First-principles data

## Hf2O3Se (P4/nmm)
r2SCAN+rVV10 results
density ρ: 10.56 g/cm3
energy relative to competing phases: 75 meV atom⁻¹
atomization energy per atom: 7.31 eV atom⁻¹

## CrTi4O11 (P21/m)
r2SCAN+rVV10 results
density ρ: 3.87 g/cm3
energy relative to competing phases: 48 meV atom⁻¹
atomization energy per atom: 6.33 eV atom⁻¹

## SrSn2Bi (R-3m)
r²SCAN results
density ρ: 7.16 g/cm3
energy relative to competing phases: 85 meV atom⁻¹
atomization energy per atom: 3.05 eV atom⁻¹
DOS(EF): 0.41 per eV per atom

## Cu2Se (P43212)
r²SCAN results
density ρ: 6.98 g/cm3
energy relative to competing phases: 64 meV atom⁻¹
atomization energy per atom: 3.53 eV atom⁻¹
measured: Cu2Se (cubic, Fm-3m): density = 6.749 g/cm³ (303 K); Cu2Se (phase not stated): cohesive energy = 3.34 eV per atom (heats of formation)

## Ag2SnTe2S (Cmc21)
r2SCAN+rVV10 results
density ρ: 5.80 g/cm3
energy relative to competing phases: 70 meV atom⁻¹
atomization energy per atom: 3.12 eV atom⁻¹

## ZrNbSe (P4/nmm)
r²SCAN results
density ρ: 7.02 g/cm3
atomization energy per atom: 5.82 eV atom⁻¹
DOS(EF): 0.574 per eV per atom

## Gd7HfV7SiO32 (Fmm2)
HSE results
density ρ: 5.64 g/cm3
energy relative to competing phases: 22 meV atom⁻¹

## CsRbAu (R3m)
r2SCAN+rVV10 results
density ρ: 3.83 g/cm3
atomization energy per atom: 1.95 eV atom⁻¹
DOS(EF): 0.701 per eV per atom

## SeO2 (P42/mbc)
r²SCAN results
density ρ: 4.05 g/cm3
energy relative to competing phases: -206 meV atom⁻¹
atomization energy per atom: 3.44 eV atom⁻¹
measured: density = 4.16 g/cm³ (selenolite, calculated from X-ray cell)

## GaB4As5 (I-4m2)
r2SCAN+rVV10 results
density ρ: 5.33 g/cm3
energy relative to competing phases: 118 meV atom⁻¹
atomization energy per atom: 4.42 eV atom⁻¹

## MgB2C2 (P-3m1)
r²SCAN results
density ρ: 3.15 g/cm3
atomization energy per atom: 5.88 eV atom⁻¹

## Fe6GaGe (Fm-3m)
r²SCAN results
density ρ: 8.16 g/cm3
energy relative to competing phases: -2 meV atom⁻¹
atomization energy per atom: 4.44 eV atom⁻¹
DOS(EF): 0.43 per eV per atom

## Li2MgZnAs2 (I-42d)
r²SCAN results
density ρ: 3.82 g/cm3
energy relative to competing phases: 14 meV atom⁻¹
atomization energy per atom: 2.76 eV atom⁻¹

## Th3As (Pbcm)
r²SCAN results
density ρ: 10.45 g/cm3
energy relative to competing phases: 164 meV atom⁻¹
atomization energy per atom: 5.81 eV atom⁻¹
DOS(EF): 0.91 per eV per atom

## Mn2FeN3 (C2/c)
r²SCAN results
density ρ: 5.43 g/cm3
atomization energy per atom: 4.67 eV atom⁻¹

## YZr4C4N (I4/mmm)
GGA-PBEsol results
density ρ: 6.58 g/cm3
energy relative to competing phases: 42 meV atom⁻¹
DOS(EF): 0.12 per eV per atom